Fe2PdNi2 in P4/mbm | PBEsol | magnetic moment per atom: 1.47 μB/atom
VFePt2 in Pmmn | PBEsol (remark: doubtful) | magnetic moment per atom: 0.47 μB/atom